Calculated properties

r2SCAN ΔSCF on r2SCAN+rVV10 geometries run on Ru(0001) (clean surface), surface Ru atom (bonded to 9 Ru, and to 2 C of the adsorbate; level with the adsorbate-free surface's top heavy atom; one of 2 alike) beside intact adsorbed MgCp2, surface coverage 0.99 nm⁻² (remark: its lab check passed, but had no case like this; partly dissociated, with a bond stretched by over 18%) finished: core-level Ru 3d5/2 binding energy (from the Fermi level, calibrated to one measured line) = 279.72 eV, core-level Ru 3d5/2 binding-energy shift (relative to the substrate's own line) = -0.27 eV, initial-state part of the Ru 3d5/2 shift (relative to the substrate's own line) = -0.22 eV, final-state (screening) part of the Ru 3d5/2 shift (relative to the substrate's own line) = -0.05 eV